Calculated properties

Within HSE06 with spin–orbit coupling, TaS₃ (P2₁/m, #11) is found to have a σ_3/τ (undoped, 300 K) of 0.00017 ×10¹⁸ per Ω m s, a σ_3/τ (undoped, 600 K) of 0.048 ×10¹⁸ per Ω m s and a σ_3/τ (undoped, 900 K) of 0.35 ×10¹⁸ per Ω m s. Within HSE06 with spin–orbit coupling, CB electrons in IrSi₃P₃ (P2₁, #4) is found to have a (S²σ/τ)_max at T = 300 K of 11 ×10¹⁰ W/(m K² s), a (S²σ/τ)_max at T = 600 K of 28 ×10¹⁰ W/(m K² s) and a (S²σ/τ)_max at T = 900 K of 38 ×10¹⁰ W/(m K² s). Ba₂NdRuO₆ (C2/m, #12) was studied in r2SCAN and HSE06, where its frequency ω of the strongest infrared-active mode equals 512 1/cm, its highest infrared intensity among the vibrational modes equals 2615 km/mol, its sum of IR intensities equals 13574 km/mol and its largest ω_LO among the polar modes equals 710 1/cm. double perovskite NiMnSc₂O₆ was studied in r2SCAN+U, where its root-mean-square displacement of nickel atoms along a at 298 K equals 0.061 Å, its rms displacement u_rms of Ni along [010] at T = 298 K equals 0.057 Å, its root mean square atomic displacement (Ni, ∥ c, 298 K) equals 0.061 Å, its root-mean-square displacement of manganese atoms along a at 298 K equals 0.054 Å, its rms displacement u_rms of Mn along [010] at T = 298 K equals 0.052 Å and its root mean square atomic displacement (Mn, ∥ c, 298 K) equals 0.055 Å. Within r2SCAN with spin–orbit coupling, CB electrons in Sc₂SiO₅ (I4₁/amd, #141) is found to have a Seebeck coefficient S at T = 900 K and doping concentration 1e+18 cm⁻³ of -611 μV/K, a Seebeck coefficient S at T = 900 K and doping concentration 1e+19 cm⁻³ of -413 μV/K, a Seebeck coefficient S at T = 900 K and doping concentration 1e+20 cm⁻³ of -222 μV/K and a Seebeck coefficient S at T = 900 K and doping concentration 1e+21 cm⁻³ of -75 μV/K. Within r2SCAN with spin–orbit coupling, Bi₂SnSe₄ (R3̄m, #166) (remark: The undoped crystal's own electrons and holes change the coefficient by 10 μV/K or more up to 10¹⁹ per cm³ at 300 K, up to 10²⁰ at 600 K and up to 10²⁰ at 900 K, and the second set's often at heavier doping and lower temperature too. Those values hang on the gap, and on giving electrons and holes the same relaxation time. r2SCAN usually makes a gap too narrow. HSE06 gives these bands a gap of 0.20 eV) is found to have an electrical conductivity per relaxation time σ/τ of the undoped material at 300 K of 0.24 ×10¹⁸ per Ω m s, an electrical conductivity per relaxation time σ/τ of the undoped material at 600 K of 1.7 ×10¹⁸ per Ω m s and an electrical conductivity per relaxation time σ/τ of the undoped material at 900 K of 4.2 ×10¹⁸ per Ω m s. ScGaCr₂O₆ (R3, #146) (temperature: 600 K) was studied in r2SCAN+U, where its third-order force as a percentage of the second-order force for classical thermal displacements equals 19, its Γ_4ph as a percentage of Γ_total for heat-carrying phonons equals 6 and its 100 × κ_C/(κ_P + κ_C) equals 8. Within DFT (r2SCAN), Ni2GaSe2S (Cc) is found to have an average phonon frequency of 184 1/cm, a Debye temperature Θ_D based on the mean phonon frequency ⟨ω⟩ of 353 K, a max. phononic bandgap width of 54 1/cm, a zero-point vibrational energy (ZPVE) of 34.3 meV/atom and a specific isochoric heat capacity c_v at T = 298 K of 0.367 J/(g K). half-Heusler MgPtSb was studied in DFT (r2SCAN), where its square root of the per-axis mean-square displacement (MSD) of Mg at 298 K equals 0.094 Å, its square root of the per-axis mean-square displacement (MSD) of Pt at 298 K equals 0.085 Å and its square root of the per-axis mean-square displacement (MSD) of Sb at 298 K equals 0.076 Å. Ca₃Cr₂Ti₃O₁₂ (Ia3̄d, #230) (temperature: 300 K) was studied in r2SCAN+U, where its frequency at 50% cumulative lattice thermal conductivity for 100 nm grains equals 82 1/cm and its frequency at 90% cumulative lattice thermal conductivity for 100 nm grains equals 225 1/cm. Within r2SCAN with spin–orbit coupling, MgHgS₂ (R3m, #160) (remark: The undoped crystal's own electrons and holes change the coefficient by 10 μV/K or more up to 10¹⁸ per cm³ at 900 K, and the second set's often at heavier doping and lower temperature too. Those values hang on the gap, and on giving electrons and holes the same relaxation time. r2SCAN usually makes a gap too narrow. HSE06 gives these bands a gap of 1.68 eV) is found to have an intrinsic carrier concentration at 600 K of 7e+14 cm⁻³ and an intrinsic carrier concentration at 900 K of 4.8e+16 cm⁻³. BaTeSe2 (Pm) was studied in r2SCAN+rVV10, where its E_form equals -1.23 eV/atom. Within DFT (r2SCAN), Cu2GaAlSe4 (I-4) (at 300 K) is found to have an intragrain lattice thermal conductivity along a for a grain size of 100 nm of 2.7 W/(m·K), a lattice thermal conductivity κ_L of an individual 100 nm crystallite along the b axis of 2.7 W/(m·K) and a lattice thermal conductivity along the c axis within a single 100 nm grain of 2.5 W/(m·K). Within hybrid DFT (HSE06), NiSnO₃ (R3̄, #148) is found to have an optical dielectric constant of 4.20, an optical index n of 2.05, a double refraction of 0.035, a reflectance R (hν < E_g) of 0.118 and an electronic contribution to the polarizability of 6.88 Å³ per formula unit. β-TaON (P2₁/c, #14) (temperature: 600 K) was studied in DFT (r2SCAN), where its median mean free path of heat-carrying phonons equals 26 nm, its median v_g of heat-carrying phonons equals 3.2 km s⁻¹ and its median lifetime of the phonons responsible for heat conduction equals 7.5 ps. Within r2SCAN with spin–orbit coupling, 3R-MoSe2 (R3m) (remark: The undoped crystal's own electrons and holes change the coefficient by 10 μV/K or more up to 10¹⁸ per cm³ at 900 K, and the second set's often at heavier doping and lower temperature too. Those values hang on the gap, and on giving electrons and holes the same relaxation time. r2SCAN usually makes a gap too narrow. HSE06 gives these bands a gap of 1.37 eV) is found to have an electrical conductivity per relaxation time σ/τ of the undoped material at 600 K of 0.00053 ×10¹⁸ per Ω m s and an electrical conductivity per relaxation time σ/τ of the undoped material at 900 K of 0.026 ×10¹⁸ per Ω m s.